First-principles data

At the r2SCAN+rVV10 level, MoCl5 adsorbed on a full inhibitor layer of butyltrihydroxysilane (bound by Si(nBu)(OH)3 + OH* → SiC4H11O3* + H2O; 3.6 per nm²) on non-crystalline Al$_{2}$O$_{3}$ with 7.2 surface OH groups per square nanometer (1.11 nm² cell) (remark: one patch of a glass that a learned potential made; the slab has a lower form) shows a shortest distance from the molecule's Mo to an inhibitor's H of 3.00 Å and a net Bader charge of the adsorbed molecule of 0.00 e. At the r2SCAN+rVV10 level, MoO2Cl2 adsorbed on a full inhibitor layer of aniline (bound by aniline + OH* → C6H6N* + H2O; 4.9 per nm²) on OH-terminated wurtzite ZnO(0001) with a bridging hydroxyl density of 5.6 nm⁻² (1.44 nm² cell) (remark: the polar slab has an unscreened field) shows a shortest distance from the molecule's Mo to an inhibitor's H of 3.03 Å, a height of the precursor's Mo above the undisturbed layer's top heavy atom of 2.4 Å and a net Bader charge of the adsorbed molecule of -0.04 e.